compound & space group & functional & result & experiment \\
\hline
RbB₄CN₃ & No. 187 & r2SCAN+rVV10 & crystal density 2.27 g/cm^3; energy relative to competing phases 22 meV/atom; energy of cohesion 6.35 eV/atom & - \\
SnSe & No. 198 & vdW-DF3-opt2 & E_form -0.38 eV/atom & SnSe (SOL-B): formation enthalpy = -22.6 kcal/mol (298 K) \\
CaIrSb & No. 62 & r²SCAN & computed energy band gap 0.00 eV & - \\
MnCoIrSi(211) & No. 216 & r²SCAN & surface energy 2.39 J m-2 & - \\